V3W [P4/mmm], Mo substituting for W, 1 in 8 by r2SCAN meta-GGA -> energy of substitution -0.11 eV
TiVMo2N4 [P-6m2], F substituting for N (next to 3 Mo and 3 V), 1 in 16 by r²SCAN+SOC -> energy of substitution 0.04 eV
sulfur (S) [#154], substitutional Pb, 1 out of 54 by DFT-LDA (remark: doubtful: it includes the strain energy of another functional's geometry) -> energy of substitution -0.06 eV
HfS2Se2Sn [#5], As at the S position (3-fold site), 1 out of 8 by SevenNet-l3i5 (machine-learned potential) -> energy of substitution 1.35 eV
Mo2SSeTe2, Bi substituting for Se in a sheet, 1 in 6 by r2SCAN meta-GGA -> energy of substitution 2.25 eV
Pt3Al [P4/mbm], Bi substituting for Al, 1 in 8 by DFT (PBEsol) -> energy of substitution 2.88 eV
Ga3Sc5 [#12], Y at the Sc position (site 3 of 4), 1 out of 20 by r²SCAN+SOC (remark: doubtful: it includes the strain energy of another functional's geometry) -> energy of substitution 0.02 eV
ZrMnPt2 [I4/mmm], Ag substituting for Pt, 1 in 16 by MACE-MPA-0 (machine-learned potential) -> energy of substitution 1.65 eV
Cu3Ga2Y [#65], Zn at the Cu position (8-fold site), 1 out of 18 by vdW-DF-C09 (remark: doubtful: it includes the strain energy of another functional's geometry) -> energy of substitution -0.28 eV
Al2As5BIn2 [#160], Hf at the In position (site 2 of 2), 1 out of 8 by MACE-MPA-0 (machine-learned potential) -> energy of substitution -0.07 eV
S8Sn3Ta [#164], Se at the S position (site 4 of 4), 1 out of 24 by r2SCAN meta-GGA (remark: doubtful: it includes the strain energy of another functional's geometry) -> energy of substitution 0.24 eV
tetragonal strontium titanate [#140], Ir at the Sr position, 1 out of 8 by N12 (remark: doubtful: it includes the strain energy of another functional's geometry) -> energy of substitution 10.73 eV